Computed values

Calculations on an isolated sheet of InSb<sub>3</sub>S<sub>2</sub>Te<sub>4</sub> [P1, no. 1] (2-layer) with HISS yield an average electron effective mass of 0.36 m0.
Calculations on an isolated sheet of GaInSe<sub>2</sub> [Pmma, no. 51] (1 layer thick) with HSE06+D3 yield an average electron effective mass of 0.17 m0.
With r²SCAN+D3(BJ), we obtain for W2Mo3S9Se [Cm] (remark: doubtful) an average electron effective mass of 0.67 m0.
Calculations on CuNaRbAs [Ama2, no. 40] with LDA yield an average electron effective mass of 0.24 m0.
Calculations on Cd<sub>2</sub>RbCsP<sub>2</sub> [P-3m1, no. 164] with PBEsol yield an average electron effective mass of 0.04 m0.
Calculations on Au<sub>3</sub>La<sub>3</sub>AsP<sub>2</sub>H<sub>3</sub> [R3, no. 146] with PBEsol (remark: doubtful: the gap is so narrow that the bands may be inverted) yield an average electron effective mass of 0.62 m0.
Calculations on Hf<sub>2</sub>SSe<sub>3</sub> [P2<sub>1</sub>/m, no. 11] with r²SCAN+D3(BJ) (remark: doubtful) yield an average electron effective mass of 0.53 m0.
With PBEsol, we obtain for Bi<sub>4</sub>Ni<sub>4</sub>TiZrMg<sub>2</sub> [I-4, no. 82] (remark: doubtful: the gap is so narrow that the bands may be inverted) an average electron effective mass of 1.02 m0.
Calculations on C<sub>16</sub>N<sub>8</sub>H<sub>48</sub>Br<sub>3</sub>Cl [P1, no. 1] with PBEsol yield an average electron effective mass of 1.03 m0.
With r2SCAN, we obtain for RhCsSeS [R3m, no. 160] (remark: doubtful) an average electron effective mass of 0.38 m0.
Calculations on CoCuK<sub>2</sub>H<sub>6</sub> [P-3m1, no. 164] with PBEsol yield an average electron effective mass of 0.80 m0.
With r2SCAN, we obtain for SnSiC4N8 [P-43m] an average electron effective mass of 1.83 m0.